First-principles data

ωB97M-V/C-PCM//B3LYP-D4 gives the aqueous cleavage of the Si-O bond of Si(OH)-O at a corner of the prism Si6O9, on the edge between its two triangles, whose other corners bear H (a cluster model of SiO2) by HF with H3O⁺ (3 further explicit waters, etchant at 1 mol/L, its parts already together, associative path) (remark: this method missed its lab check) an effective activation Gibbs energy at 25 °C (maximum rise above the lowest preceding minimum, reactants included) of 75.4 kJ/mol and a log10 k (Eyring, per bond, k in s⁻¹, 25 °C, 1 M preassociated etchant) of -0.4.